TiAlN2 [I41/amd, tetragonal], Os_Al, an ordered alloy by DFT-r2SCAN => net Bader charge of osmium 1.04 e, local magnetic moment on Os 0 Bohr magnetons, relaxation volume 3.1 Å3, shortest osmium-nitrogen distance 2.11 angstrom
MoSi2 [I4/mmm, tetragonal], Os interstitial migration by DFT-r2SCAN => net atomic charge of Os from Bader analysis, lowest-energy state -3.06 e, magnetic moment of Os in the lowest-energy state 0.22 Bohr magnetons, ground-state relaxation volume 29.5 Å3, shortest Os-Si distance in the lowest-energy state 2.18 angstrom, shortest Os-Mo distance in the lowest-energy state 2.67 angstrom